First-principles data

Compound & Space group & System & Method & ΔE$_{sub}$ [eV] \\
\hline
LaScP & I4/mmm & Mg substituting for Sc, 1 in 10 & r2SCAN & 0.20 \\